[r²SCAN] HfOs (No. 63): magnetic moment = 0.0 μB per atom
[r²SCAN] Mn3In2Te3O18 (R32) (remark: the magnetic order is undecided): magnetic moment = 0.1 μB per atom
[HSEsol] S4O11 (No. 1): magnetic moment = 0.0 μB per atom
[r2SCAN+U] CaNi3O6 (R-3): magnetic moment = 0.0 μB per atom
[r²SCAN] TaCoAs (No. 62): magnetic moment = 0.3 μB per atom
[r²SCAN] ZnSi4N4 (No. 14): magnetic moment = 0.0 μB per atom
[r²SCAN] Sr2Pd2Sb (No. 71): magnetic moment = 0.0 μB per atom
[optB86b-vdW] BiInS (No. 12): magnetic moment = 0.0 μB per atom
[r2SCAN+rVV10] TlTbS2 (No. 194) (remark: 4f moments left out): magnetic moment = 0.0 μB per atom
[r²SCAN] La19Ir4In17 (No. 83) (remark: the magnetic order is undecided): magnetic moment = 0.0 μB per atom
[r2SCAN+rVV10] GaHf2GeTe2 (P63/mmc): magnetic moment = 0.0 μB per atom
[r2SCAN+U] Y3MnAl4O12 (No. 73) (remark: the magnetic order is undecided): magnetic moment = 0.2 μB per atom
[r2SCAN+U] Y18HfMo5O36 (No. 147) (remark: the magnetic order is undecided): magnetic moment = 0.0 μB per atom
[r2SCAN+rVV10] Y3Co2Al3H (Amm2): magnetic moment = 0.2 μB per atom
[r2SCAN+D4] Ga2SbS2 (No. 147): magnetic moment = 0.0 μB per atom
[r2SCAN+rVV10] ThSnSe3 (No. 63): magnetic moment = 0.0 μB per atom